r2SCAN meta-GGA gives SiSn (P63mc) (-1.5% biaxial strain in the (0001) plane, other dimensions held) a theoretical smallest direct gap of 0.834 eV.
HSE06 hybrid DFT predicts that AlGaO2 (R-3m) (uniaxial strain ∥ [1-100]: -2.4%) (remark: doubtful) has a theoretical smallest direct gap of 1.145 eV.
r2SCAN meta-GGA predicts that InAl3P3Sb (Pmm2) (-3% biaxial strain in the (001) plane) has a theoretical smallest direct gap of 1.249 eV.
HSE06 hybrid DFT predicts that RbBrCl2 (P63/mmc) has a theoretical smallest direct gap of 3.800 eV.
HLE16 predicts that Te2Se (P63mc) (uniaxial [1-100] strain of +3%, laterally clamped) has a theoretical smallest direct gap of 0.802 eV.
DFT (PBEsol) gives Sn2Ge2SSe3 (R3m) (uniaxial strain ∥ [11-20]: -0.75%) a theoretical smallest direct gap of 0.343 eV.
DFT (PBEsol) gives Sn2SrBaN4 (I-4) (uniaxial strain ∥ [110]: -1%) a theoretical smallest direct gap of 1.259 eV.
HSE06 hybrid DFT predicts that SnSiS4 (I-4) has a theoretical smallest direct gap of 3.607 eV and a hole mass (harmonic mean over directions) of 0.944 m_e.
HSE06 hybrid DFT gives AgNaC2 (P4/mmm) a theoretical smallest direct gap of 2.841 eV.
optB88-vdW gives Sn2PbSSe2 (P-3m1) (remark: doubtful: the gap is so narrow that the bands may be crossed or inverted) a theoretical smallest direct gap of 0.036 eV.
HSE06 hybrid DFT gives Ca2Ba2As2O (I4/mmm) a theoretical smallest direct gap of 1.123 eV, a hole mass (harmonic mean over directions) of 0.291 m_e, a shear modulus (Hill average) of 33.99 GPa, a Young's modulus (Hill average) of 82.71 GPa, an elastic constant C11 of 103.7 GPa and an elastic constant C12 of 32.27 GPa.
As measured, BeTe (zinc blende, F-43m) has a smallest direct gap of 4.1 eV (300 K, optical reflection). HSE12 gives beryllium telluride (BeTe) (R-3m) a theoretical smallest direct gap of 3.781 eV.
HSE06 hybrid DFT predicts that Al3AsSb2 (Imm2) has a theoretical smallest direct gap of 1.797 eV.
HSE06 hybrid DFT gives BAlAs2 (Pmm2) (+3% biaxial strain in the (001) plane, other dimensions held) a theoretical smallest direct gap of 0.923 eV, an energy relative to the unstrained cell of 21.91 meV/atom and a mean in-plane stress, positive in tension of 6.149 GPa.
When Mg2Ge (Fm-3m) is measured, the smallest direct gap is 1.6 eV (fluorite, Γ15 to Γ1 transition, from optical spectra). HISS predicts that antifluorite dimagnesium germanide has a theoretical smallest direct gap of 2.070 eV.
HSE06 hybrid DFT predicts that GaLiSTe (Cc) has a theoretical smallest direct gap of 3.035 eV, a shear modulus (Hill average) of 18.91 GPa, a Young's modulus (Hill average) of 48.51 GPa, a Poisson's ratio (Hill average) of 0.282, a longitudinal speed of sound in a polycrystal of 3.957 km/s and a transverse speed of sound in a polycrystal of 2.179 km/s.